First-principles data

Calculations on orthorhombic Mg2Cd3Hg3S8 (#16) (in the unit cell of Mg2Cd3Hg3Se8) with vdW-DF-cx yield a calculated band gap of 0.7 eV.

Calculations on cubic Mn3GeC (#221) with LDA (VWN) yield a calculated band gap of 0.0 eV.

Calculations on Bi3Sb3Te4Se2 (P3m1) with PBE yield a calculated band gap of 0.2 eV.

Calculations on HgZnSSe (P3m1) with HSE06 yield a calculated band gap of 0.9 eV.

Calculations on hexagonal Mo3ReS8 (#187) ((0001) in-plane biaxial strain of +3%) with PBE+D3(BJ) yield a calculated band gap of 0.0 eV.

With r2SCAN, we obtain for monoclinic AlTaO4 (aluminum orthotantalate) (#12) (-1.5% axial strain in the [010] direction) a calculated band gap of 4.7 eV.

With LAK, we obtain for orthorhombic As2O3 (arsenious oxide) (#56) a calculated band gap of 3.4 eV. In experiments on As2O3 (phase not stated), the band gap is 4.0 eV (approximate value).

With HSE06, we obtain for rhombohedral Mo3IrO8 (#148) (-2.4% biaxial (0001) strain at constant perpendicular cell length) a calculated band gap of 0.0 eV.

Calculations on Ca2CuFeO4 (P4/mmm) (+3.6% biaxial strain in the (001) plane) with PBE yield a calculated band gap of 0.0 eV.

With HSE06@PBE, we obtain for tetragonal LuGaO3 (#140) a calculated band gap of 5.3 eV.

With PBE, we obtain for rhombohedral Ga3Al2P2As3 (#160) a calculated band gap of 0.9 eV.

Calculations on a sheet of Bi3SbTe6 with PBE0@PBE yield a calculated band gap of 1.9 eV.